DFT results

Q: What does r2SCAN on HSE06 geometries give for Cl on C's site next to Sc on Si's site in 4H-SiC (P63mc) (4H polytype, charge +1, spin 1/2, on the quasi-cubic site of C and the quasi-cubic site of Si, about Cs symmetry, nucleus: Si with 4 C at 1.88 to 1.90 Å, 3.31 Å from the atom with the most spin) (remark: the isotropic part lacks core polarization)?
A: The ²⁹Si isotropic hyperfine coupling constant is -84.3 MHz and the anisotropic part b of the silicon-29 hyperfine interaction (where A∥ = a + 2b) is -2.07 MHz.